LDA+SOC run on Hg3BiClI2 (space group Pm) finished: formation energy = -0.38 eV/atom
RPA@r2SCAN run on cubic Mn3Fe (space group Pm-3m) finished: formation energy = 0.10 eV/atom